Simulation summary

When a neutral Sb-on-B antisite (site 2 of 2) in B2Ga2InSb5 in Cm (30-atom supercell, elemental reference states) is calculated with r2SCAN (remark: doubtful: it includes the strain energy of another functional's geometry), the defect formation energy is 0.03 eV.